DFT results

Within LDA, Al8Te4Se3S (P3m1) (-3.6% biaxial strain in the (0001) plane, other dimensions held) is found to have a computed smallest direct gap of 1.241 eV.

Within r²SCAN, GaY5N6 (P-6m2, No. 187) is found to have a computed smallest direct gap of 1.377 eV.